First-principles data

Crystal, Symmetry, Theory, Remark, Energy relative to the composition-weighted average of YIn3N4 and YAl3N4 in their R-3m forms [meV/atom]
Y2Al3In3N8, R-3m, TPSS, doubtful: it includes the strain energy of another functional's geometry, 72.08
Y2Al5InN8, R-3m, PW91, doubtful: the cell and its end members may not have kept one structure, 37.98